Q: What does HSE06 ΔSCF on r2SCAN+rVV10 geometries give for an F atom (bonded to C, and to Hf of the surface) of intact adsorbed CH3F on HfO2(-111) (monoclinic, hydroxylated, 2.3 terminal OH nm⁻² + 2.3 bridging OH nm⁻²) (coverage 0.76 per nm²) (remark: not checked against measurements)?
A: The F 1s binding energy shift relative to F bonded to C in gas-phase CH3F is -0.33 eV.